Simulation summary

## amorphous InGaZnO_x (In/Ga/Zn molar ratio 3/1/1), In atom (bonded to 5 O; to 6 O without the defect; 3.34 Å from the defect) at interstitial H (charge +1; as a hydroxyl; nearest metals In at 2.6 Å, In at 2.6 Å, In at 2.6 Å, Ga at 2.7 Å and In at 2.8 Å)
HSE06 on r²SCAN geometries results
remark: such values missed their lab check, which had only other elements; a learned potential made the glass; includes a lasting rearrangement of the glass
quadrupole coupling C_Q of ¹¹⁵In: -342 MHz

## amorphous InGaZnO_x (In/Ga/Zn molar ratio 2/1/1), In atom (bonded to 6 O at 2.16 to 2.36 Å), non-defective cell, melt-quench realization 8
r²SCAN with semicore states results
remark: such values missed their lab check, which had only other elements; a learned potential made the glass
quadrupole coupling C_Q of ¹¹⁵In: -193 MHz